First-principles data

r2SCAN meta-GGA gives a (001)-oriented tetragonal LaNiAl6 surface (space group P4/mmm, No. 123) (nonmagnetic calculation) an E_vac − E_F of 3.2 eV.

HSE06 hybrid DFT predicts that orthorhombic Cd3Se2S (space group Cmc21, No. 36) has a calculated smallest direct band-gap energy E_g,dir of 1.78 eV and a calculated band gap including spin-orbit coupling of 1.69 eV.

r2SCAN meta-GGA gives triclinic Y11PdF36 (space group P1, No. 1) an E_f of -4.2 eV/atom.

r2SCAN meta-GGA gives trigonal Mg7Ga (space group P-3m1, No. 164) (nonmagnetic calculation) an atomic volume of 21 Å^3/atom.